When the hydrogen-chlorine pair (H_i–Cl_O) in baddeleyite (ZrO2) (charge +1, spin 1/2, on the O site with 3 Zr at a mean 2.09 Å, about C1 symmetry, nucleus: Zr with 6 O at 2.11 to 2.27 Å and 1 Cl at 2.44 Å, with the most spin) is calculated with HSE06 (remark: not checked against measurements; this charge is never the stable one), the ⁹¹Zr nuclear quadrupole coupling constant (NQCC) is -38.6 MHz and the EFG asymmetry (Vxx − Vyy)/Vzz is 0.42.